| Formula | System | Functional | Remark | Result |
|---|---|---|---|---|
| C adatom defect on a suspended 1T-SnS2 monolayer | - | HSE06 | the same atoms are lower as another defect; such values missed their lab check | E(0/-1) - E_VBM 2.68 eV; E_CBM - E(0/-1) -0.15 eV; absolute (0/-1) transition level (vacuum level = 0) -4.77 eV |
| Mo(CH2CHCHCH2)3 on Mo(110) | - | RPBE//rev-vdW-DF2 | the same calculation in rev-vdW-DF2 missed its lab check; some starts fell apart, so it may be short-lived | ΔE_ads (negative for stable adsorption) -2.96 eV; formation energy referenced to solid Mo and gas-phase CH4 and H2 12.92 eV |
| a-Ga-Zn-O (cation ratio Ga:Zn = 1:5) | Zn atom (neighbours O at 1.91, 1.95 and 2.01 Å; H at 1.66 Å; nearest metal Ga at 2.76 Å; 1.5 Å from the defect) at an O vacancy holding one H (charge +1; as H on metal; the missing O was bonded to 1 Ga and 3 Zn; nearest metals Zn at 1.5 Å, Zn at 2.1 Å, Zn at 2.1 Å, Ga at 2.4 Å and Zn at 3.4 Å) | r²SCAN | not checked against measurements; a learned potential made the glass; without the cell's charged background, about 0.2 eV higher per unit of positive charge; with the core hole its sign may differ | Zn 1s binding energy shift without final-state effects, relative to the Zn average in the defect-free film 0.96 eV; change in the atom's initial-state Zn 1s binding energy on introducing the defect 0.93 eV |
| AlAs (aluminum arsenide) | vanadium substituting for aluminum, neutral defect with 2 unpaired electrons | r²SCAN | - | off-center displacement of V 0.01 Å |